Simulation summary

Calculations on SiH2 adsorbed on Si-terminated t-MoSi2(112) with optB88-vdW//rev-vdW-DF2 (remark: the same calculation in rev-vdW-DF2 missed its lab check) yield an E_form using SiH4 gas and H2 gas as references of -0.55 eV.